compound	system	method	remark	result
aqueous species Fe(NH3)2(H2O)4³⁺	octahedral, sextet	B3LYP-D4/C-PCM with no outer waters	-	O–H bond length for the most positively charged H 0.974 Å; zero point energy E_ZP 461.5 kJ/mol; Fe coordination number 6
[Ni(C2H4NO2)(H2O)4]+ (solvent: water)	octahedral, triplet, ligand bound by 1 O on N and 1 carbonyl O, protonated at amide N; ligand, in any protonation state: acetohydroxamate	B3LYP-D4/C-PCM with no outer waters	a structure keeps a stray imaginary mode	O–H bond length for the most positively charged H 0.971 Å; zero point energy E_ZP 436.3 kJ/mol; Ni coordination number 6
aqueous-phase C2H7NO	singlet, protonated at alcohol O; ligand, in any protonation state: ethanolamine	B3LYP-D4/C-PCM with no outer waters	-	O–H bond length for the most positively charged H 0.970 Å; zero point energy E_ZP 255.5 kJ/mol
aqueous [Zr(C2H3O2)(OH)(H2O)6]²⁺	dodecahedral, singlet, ligand bound by 1 carboxyl O; ligand, in any protonation state: acetate	B3LYP-D4/C-PCM with no outer waters	-	O–H bond length for the most positively charged H 0.972 Å; zero point energy E_ZP 562.4 kJ/mol; Zr coordination number 8
aqueous species Fe(C2H3N3)(OH)(H2O)4²⁺	octahedral, sextet, ligand bound by 1 ring N, protonated at ring N; ligand, in any protonation state: 1,2,3-triazole	B3LYP-D4/C-PCM with no outer waters	-	O–H bond length for the most positively charged H 0.972 Å; zero point energy E_ZP 453.5 kJ/mol; Fe coordination number 6
[WO(C4H4O5)(OH)2](aq)	distorted octahedral, singlet, ligand bound by 1 alcohol O and 2 carboxyl O, protonated at carboxyl O; ligand, in any protonation state: L-malate	B3LYP-D4/C-PCM with no outer waters	-	O–H bond length for the most positively charged H 0.978 Å; zero point energy E_ZP 311.9 kJ/mol; W coordination number 6
[VF(H2O)5]+ (solvent: water)	octahedral, quartet	B3LYP-D4/C-PCM with no outer waters	-	O–H bond length for the most positively charged H 0.971 Å; zero point energy E_ZP 322.8 kJ/mol; V coordination number 6
aqueous [Cu(C2H6O2)(H2O)5]²⁺	octahedral, doublet, ligand bound by 1 alcohol OH, protonated at alcohol O and coordinated alcohol O; ligand, in any protonation state: ethylene glycol	B3LYP-D4/C-PCM with no outer waters	-	O–H bond length for the most positively charged H 0.973 Å; zero point energy E_ZP 556.4 kJ/mol; Cu coordination number 6
aqueous species Al(NCS)(H2O)5²⁺	octahedral, singlet, ligand bound by 1 N; ligand, in any protonation state: thiocyanate	B3LYP-D4/C-PCM with no outer waters	-	O–H bond length for the most positively charged H 0.972 Å; zero point energy E_ZP 361.8 kJ/mol; Al coordination number 6
aqueous species Ru(C5H5N)(H2O)5³⁺	octahedral, doublet, ligand bound by 1 ring N; ligand, in any protonation state: pyridine	B3LYP-D4/C-PCM with no outer waters	-	O–H bond length for the most positively charged H 0.975 Å; zero point energy E_ZP 583.9 kJ/mol; Ru coordination number 6
[Sn(C3H4N2)(OH)(H2O)]+ (solvent: water)	distorted trigonal pyramidal, singlet, ligand bound by 1 ring N, protonated at ring N; ligand, in any protonation state: imidazole	B3LYP-D4/C-PCM with no outer waters	-	O–H bond length for the most positively charged H 0.973 Å; zero point energy E_ZP 288.8 kJ/mol; Sn coordination number 3
LaF5(OH)³⁻ (aq)	octahedral, singlet	B3LYP-D4/C-PCM with no outer waters	-	O–H bond length for the most positively charged H 0.964 Å; zero point energy E_ZP 38.9 kJ/mol; La coordination number 6
[In(C4H5NO4)(H2O)3]+ (solvent: water)	octahedral, singlet, ligand bound by 1 amine N and 2 carboxyl O; ligand, in any protonation state: L-aspartate	B3LYP-D4/C-PCM with no outer waters	-	O–H bond length for the most positively charged H 0.974 Å; zero point energy E_ZP 462.1 kJ/mol; In coordination number 6
[WO2(C6H5O)(OH)(H2O)2](aq)	distorted octahedral, singlet, ligand bound by 1 phenolic O; ligand, in any protonation state: phenolate	B3LYP-D4/C-PCM with no outer waters	-	O–H bond length for the most positively charged H 0.971 Å; zero point energy E_ZP 429.3 kJ/mol; W coordination number 6
[MoOCl(OH)3(H2O)]- in aqueous media	distorted octahedral, doublet	B3LYP-D4/C-PCM with no outer waters	-	O–H bond length for the most positively charged H 0.970 Å; zero point energy E_ZP 175.9 kJ/mol; Mo coordination number 6
aqueous species Cu(NH3)2(H2O)4²⁺	octahedral, doublet	B3LYP-D4/C-PCM with no outer waters	-	O–H bond length for the most positively charged H 0.971 Å; zero point energy E_ZP 454.1 kJ/mol; Cu coordination number 6
aqueous species Ga(C3H6NO2)(H2O)4²⁺	octahedral, singlet, ligand bound by 1 amine N and 1 carboxyl O; ligand, in any protonation state: L-alaninate	B3LYP-D4/C-PCM with no outer waters	-	O–H bond length for the most positively charged H 0.974 Å; zero point energy E_ZP 525.0 kJ/mol; Ga coordination number 6
aqueous [As(OH)3]	trigonal pyramidal, singlet	B3LYP-D4/C-PCM with no outer waters	-	O–H bond length for the most positively charged H 0.972 Å; zero point energy E_ZP 103.4 kJ/mol; harmonic vibrational frequency for symmetric stretching of the bonds to arsenic 636 cm⁻¹; As coordination number 3
[Fe(H3SiO4)(OH)(H2O)4]+ (solvent: water)	octahedral, sextet, ligand bound by 1 O, protonated at O ×3; ligand, in any protonation state: silicate	B3LYP-D4/C-PCM with no outer waters	-	O–H bond length for the most positively charged H 0.972 Å; zero point energy E_ZP 418.9 kJ/mol; Fe coordination number 6
[VO2(C3H4O4)(H2O)3]+ (solvent: water)	distorted octahedral, singlet, ligand bound by 1 carboxyl O, protonated at carboxyl O ×2; ligand, in any protonation state: malonate	B3LYP-D4/C-PCM with no outer waters	-	O–H bond length for the most positively charged H 0.973 Å; zero point energy E_ZP 419.7 kJ/mol; V coordination number 6
[Cr(OH)2(H2O)3](aq)	square pyramidal, quintet	B3LYP-D4/C-PCM with no outer waters	-	O–H bond length for the most positively charged H 0.971 Å; zero point energy E_ZP 251.2 kJ/mol; Cr coordination number 5
aqueous C10H15N2O8⁻	singlet, protonated at amine N ×2 and carboxyl O; ligand, in any protonation state: ethylenediaminetetraacetate	B3LYP-D4/C-PCM with no outer waters	-	O–H bond length for the most positively charged H 0.977 Å; zero point energy E_ZP 719.2 kJ/mol
[Nb(SO4)(OH)3(H2O)2](aq)	distorted octahedral, singlet, ligand bound by 1 sulfuryl O; ligand, in any protonation state: sulfate	B3LYP-D4/C-PCM with no outer waters	-	O–H bond length for the most positively charged H 0.971 Å; zero point energy E_ZP 276.3 kJ/mol; Nb coordination number 6
aqueous [In(C7H5O3)(OH)(H2O)4]⁺	octahedral, singlet, ligand bound by 1 carboxyl O, protonated at phenolic O; ligand, in any protonation state: salicylate	B3LYP-D4/C-PCM with no outer waters	-	O–H bond length for the most positively charged H 0.973 Å; zero point energy E_ZP 575.8 kJ/mol; In coordination number 6